orthorhombic CuRhMoW in Pmmm, No. 47, same cell size and shape as WMoRhPt
functional: GAM
calculated bandgap energy: 0.00 eV

hexagonal RuNbZrN3 in P6322, No. 182
functional: MS-B86bl
calculated bandgap energy: 0.00 eV

RbK2LaBr6 in R3, -1% biaxial strain in the (0001) plane
functional: DFT-HSE06
calculated bandgap energy: 5.79 eV

BaAgZnAs2 in I-4m2, on the lattice of BaCuZnAs2
functional: HISS+SOC
calculated bandgap energy: 0.00 eV